First-principles data

With r2SCAN, we obtain for Pb2ZnSi2O7 (P-421m) (remark: or more) a hole effective mass in the heaviest direction of 50 mₑ.
With r2SCAN+rVV10, we obtain for LiGaSnO$_{4}$ (P4$_{1}$22, #91) a hole effective mass in the heaviest direction of 6.67 mₑ, a splitting between the top two valence bands at the VBM of 0.00 eV, a closest approach in energy of the next band to the lowest conduction band in the vicinity of the CBM of 2.20 eV, a minimum splitting between the top two valence bands near the VBM of 0.00 eV, an energy separation between the CBM and the opposite-spin conduction band edge of 0.00 eV and an energy separation between the VBM and the opposite-spin valence band edge of 0.00 eV.
With r2SCAN+rVV10, we obtain for InOCl (indium oxide chloride) (Pmmn, #59) a hole effective mass in the heaviest direction of 15.4 mₑ, a splitting between the top two valence bands at the VBM of 0.00 eV, a closest approach in energy of the next band to the lowest conduction band in the vicinity of the CBM of 2.57 eV and a minimum splitting between the top two valence bands near the VBM of 0.00 eV.
Calculations on Na2PbF6 (P-31m) with r2SCAN+rVV10 yield a hole effective mass in the heaviest direction of 23.11 mₑ, a splitting between the top two valence bands at the VBM of 0.17 eV, a closest approach in energy of the next band to the lowest conduction band in the vicinity of the CBM of 5.00 eV and a minimum splitting between the top two valence bands near the VBM of 0.00 eV.
With r2SCAN+rVV10, we obtain for Pb$_{2}$AlSbO$_{6}$ (Fm$\bar{3}$m, #225) a hole effective mass in the heaviest direction of 0.70 mₑ, a splitting between the top two valence bands at the VBM of 0.25 eV, a closest approach in energy of the next band to the lowest conduction band in the vicinity of the CBM of 4.60 eV and a minimum splitting between the top two valence bands near the VBM of 0.16 eV.
Calculations on K$_{2}$CdBr$_{2}$F$_{2}$ (I4/mmm, #139) with r2SCAN yield a hole effective mass in the heaviest direction of 9.38 mₑ, a splitting between the top two valence bands at the VBM of 0.00 eV, a closest approach in energy of the next band to the lowest conduction band in the vicinity of the CBM of 3.30 eV and a minimum splitting between the top two valence bands near the VBM of 0.00 eV.
With r2SCAN+rVV10, we obtain for PbYCuS$_{3}$ (Pnma, #62) a hole effective mass in the heaviest direction of 4.33 mₑ, a splitting between the top two valence bands at the VBM of 0.08 eV, a closest approach in energy of the next band to the lowest conduction band in the vicinity of the CBM of 0.00 eV, a minimum splitting between the top two valence bands near the VBM of 0.00 eV, an energy separation between the CBM and the opposite-spin conduction band edge of 0.00 eV and an energy separation between the VBM and the opposite-spin valence band edge of 0.00 eV.
Calculations on YInF$_{6}$ (R$\bar{3}$, #148) with r2SCAN+rVV10 yield a hole effective mass in the heaviest direction of 13.87 mₑ, a splitting between the top two valence bands at the VBM of 0.09 eV, a closest approach in energy of the next band to the lowest conduction band in the vicinity of the CBM of 2.73 eV, a minimum splitting between the top two valence bands near the VBM of 0.00 eV, an energy separation between the CBM and the opposite-spin conduction band edge of 0.00 eV and an energy separation between the VBM and the opposite-spin valence band edge of 0.00 eV.
With r2SCAN, we obtain for Cs2HgF4 (I4/mmm) (remark: or more) a hole effective mass in the heaviest direction of 50 mₑ.
With r2SCAN+rVV10, we obtain for CsTlSnCl$_{6}$ (F$\bar{4}$3m, #216) a hole effective mass in the heaviest direction of 2.08 mₑ, a splitting between the top two valence bands at the VBM of 0.00 eV, a closest approach in energy of the next band to the lowest conduction band in the vicinity of the CBM of 3.67 eV and a minimum splitting between the top two valence bands near the VBM of 0.00 eV.
With r2SCAN+rVV10, we obtain for CdThV2O8 (I-4m2) a hole effective mass in the heaviest direction of 7.10 mₑ, a splitting between the top two valence bands at the VBM of 0.10 eV, a closest approach in energy of the next band to the lowest conduction band in the vicinity of the CBM of 0.13 eV and a minimum splitting between the top two valence bands near the VBM of 0.07 eV.
With r2SCAN, we obtain for vacancy-ordered double perovskite cesium hexabromotellurate(IV) (Fm$\bar{3}$m, #225) a hole effective mass in the heaviest direction of 1.81 mₑ, a splitting between the top two valence bands at the VBM of 0.81 eV, a closest approach in energy of the next band to the lowest conduction band in the vicinity of the CBM of 1.02 eV, a minimum splitting between the top two valence bands near the VBM of 0.41 eV, an energy separation between the CBM and the opposite-spin conduction band edge of 0.00 eV and an energy separation between the VBM and the opposite-spin valence band edge of 0.00 eV.
With r2SCAN+rVV10, we obtain for ScInF6 (R-3) a hole effective mass in the heaviest direction of 10.84 mₑ, a splitting between the top two valence bands at the VBM of 0.07 eV, a closest approach in energy of the next band to the lowest conduction band in the vicinity of the CBM of 1.03 eV and a minimum splitting between the top two valence bands near the VBM of 0.00 eV.
Calculations on AlAsO$_{4}$ (aluminum orthoarsenate) (I4$_{1}$md, #109) with r2SCAN+rVV10 yield a hole effective mass in the heaviest direction of 1.93 mₑ, a splitting between the top two valence bands at the VBM of 0.64 eV, a closest approach in energy of the next band to the lowest conduction band in the vicinity of the CBM of 2.82 eV and a minimum splitting between the top two valence bands near the VBM of 0.57 eV.
Calculations on InSnF$_{3}$ (P2$_{1}$2$_{1}$2$_{1}$, #19) with r2SCAN yield a hole effective mass in the heaviest direction of 2.10 mₑ, a splitting between the top two valence bands at the VBM of 0.21 eV, a closest approach in energy of the next band to the lowest conduction band in the vicinity of the CBM of 0.01 eV, a minimum splitting between the top two valence bands near the VBM of 0.00 eV, an energy separation between the CBM and the opposite-spin conduction band edge of 0.00 eV and an energy separation between the VBM and the opposite-spin valence band edge of 0.00 eV.
With r2SCAN, we obtain for orthorhombic TlPbPO4 (Pnma, no. 62) a hole effective mass in the heaviest direction of 12.88 mₑ, a splitting between the top two valence bands at the VBM of 0.00 eV, a closest approach in energy of the next band to the lowest conduction band in the vicinity of the CBM of 0.00 eV, a minimum splitting between the top two valence bands near the VBM of 0.00 eV, an energy separation between the CBM and the opposite-spin conduction band edge of 0.00 eV and an energy separation between the VBM and the opposite-spin valence band edge of 0.00 eV.
Calculations on ThW$_{2}$O$_{8}$ (thorium(IV) tungstate) (P$\bar{3}$m1, #164) with r2SCAN yield a hole effective mass in the heaviest direction of 10.17 mₑ, a splitting between the top two valence bands at the VBM of 0.01 eV, a closest approach in energy of the next band to the lowest conduction band in the vicinity of the CBM of 0.00 eV and a minimum splitting between the top two valence bands near the VBM of 0.00 eV.
With r2SCAN+rVV10, we obtain for beta-gallium sesquioxide (C2/m, #12) a hole effective mass in the heaviest direction of 5.95 mₑ, a splitting between the top two valence bands at the VBM of 0.52 eV, a closest approach in energy of the next band to the lowest conduction band in the vicinity of the CBM of 3.25 eV and a minimum splitting between the top two valence bands near the VBM of 0.18 eV.
Calculations on CaBiO$_{2}$Cl (P2$_{1}$/m, #11) with r2SCAN+rVV10 yield a hole effective mass in the heaviest direction of 2.62 mₑ, a splitting between the top two valence bands at the VBM of 0.54 eV, a closest approach in energy of the next band to the lowest conduction band in the vicinity of the CBM of 0.39 eV and a minimum splitting between the top two valence bands near the VBM of 0.27 eV.
With r2SCAN+rVV10, we obtain for TlInCl$_{4}$ (I$\bar{4}$2m, #121) a hole effective mass in the heaviest direction of 1.06 mₑ, a splitting between the top two valence bands at the VBM of 0.91 eV, a closest approach in energy of the next band to the lowest conduction band in the vicinity of the CBM of 2.00 eV and a minimum splitting between the top two valence bands near the VBM of 0.82 eV.
With r2SCAN+rVV10, we obtain for PbSb2O6 (P-31m) a hole effective mass in the heaviest direction of 0.91 mₑ, a splitting between the top two valence bands at the VBM of 1.63 eV, a closest approach in energy of the next band to the lowest conduction band in the vicinity of the CBM of 2.82 eV and a minimum splitting between the top two valence bands near the VBM of 1.44 eV.
Calculations on InCl$_{3}$ (indium trichloride) (C2/m, #12) with r2SCAN+rVV10 yield a hole effective mass in the heaviest direction of 6.79 mₑ, a splitting between the top two valence bands at the VBM of 0.15 eV, a closest approach in energy of the next band to the lowest conduction band in the vicinity of the CBM of 0.63 eV and a minimum splitting between the top two valence bands near the VBM of 0.01 eV.
Calculations on TlIF$_{4}$ (P4/m, #83) with r2SCAN yield a hole effective mass in the heaviest direction of 38.28 mₑ, a splitting between the top two valence bands at the VBM of 2.26 eV, a closest approach in energy of the next band to the lowest conduction band in the vicinity of the CBM of 0.00 eV and a minimum splitting between the top two valence bands near the VBM of 1.29 eV.